According to LAK on r2SCAN geometries, an O atom (bonded to 2 Ga and 1 Zn at 1.80 to 2.01 Å) in low-density amorphous InGaZnO4 (4.75 g/cm³) (defect-free, melt-quenched sample 4) (remark: such values missed their lab check; a learned potential made the glass) has a ¹⁷O NMR quadrupolar coupling parameter C_Q of 3.58 MHz.